Computed values

At the r²SCAN level, the (101) surface of Na2Cr2O7 (P-1) (ending in O over NaO2) shows a filled surface states above valence top of 0.11 eV and a tensile surface stress averaged over directions of 0.2 N/m.